DFT results

adsorbed Rh(CH$_2$CHCH$_2$)$_3$ on Rh(111) with preadsorbed H at 12.7 atoms/nm², slab cell with a surface area of 1.57 nm² / RPBE//rev-vdW-DF2 (remark: the same calculation in rev-vdW-DF2 missed its lab check on clean surfaces; an adsorbed state may be short-lived; it may split as it lands; it binds differently on the clean surface) / change in adsorption energy from the clean surface (positive if weaker) -0.02 eV